Simulation summary

Compound	Symmetry	Case	Method	Remark	Result
Ta5Al	C2/m, No. 12	at 9 GPa	HISS	-	density of electronic states g(E) within roughly 0.2 eV on either side of the Fermi level 0.489 states/eV per atom
carbon disulfide	Cmce, No. 64	-	LDA	doubtful: it relaxed to a cell whose proportions differ from the given one's by over 8%	volume per atom 22 Å³ per atom
MgTe	R3m	-	r²SCAN	-	C33 62.32 GPa; C44 11.62 GPa; ν_VRH 0.340; longitudinal wave speed c_L in a polycrystal 3.849 km/s; transverse wave speed c_T in a polycrystalline solid 1.894 km/s; Debye temperature from elastic constants 195.8 K
CoPt2Ni5	I4/mmm, No. 139	-	MS0	doubtful: it includes the strain energy of another functional's geometry	formation enthalpy -0.1 eV per atom
C12Cl8N4S2	C2/m	-	rVV10	-	volume per atom 16 Å³ per atom
KHSO3	P-1, No. 2	-	SCAN	-	CBM effective mass 1.52 mₑ
Sc5In3	C2/m, No. 12	-	MACE-MPA-0 (machine-learned potential)	doubtful	G_H 34.22 GPa; VRH-averaged elastic modulus E 86.96 GPa; ΔE relative to P4/mmm -13.81 meV atom⁻¹; ν_VRH 0.271; longitudinal wave speed c_L in a polycrystal 4.697 km/s; transverse wave speed c_T in a polycrystalline solid 2.634 km/s
C6H8N2O2	P21/c, No. 14	at 1.5 GPa	PET-OMat-S+D3(BJ) (machine-learned potential)	without LO-TO splitting	highest Γ-point phonon frequency 3141 cm⁻¹
MnRu4Pb3	I4/mmm, No. 139	+0.8% biaxial strain in the (001) plane	r²SCAN	-	volume per atom 17 Å³ per atom
RuPtRhAl	F-43m, No. 216	-	HSEsol	doubtful: the average over energy may be far from the value at the Fermi level itself, and can even change the other way	density of electronic states g(E) within roughly 0.2 eV on either side of the Fermi level 1.108 states/eV per atom
Ga2S2Te	I41md, No. 109	-3% biaxial strain in the (110) plane	EV93	-	theoretical band-gap energy 2.4 eV
LiRuO3	P21/c, No. 14	-	HSE06	doubtful: the k-points may have missed a band edge, or a crossing of bands	theoretical band-gap energy 2.1 eV